First-principles data

Calculations on Fe2PtB2 [Cmcm, no. 63] with DFT (PBE) yield an E_f of -0.27 eV atom⁻¹.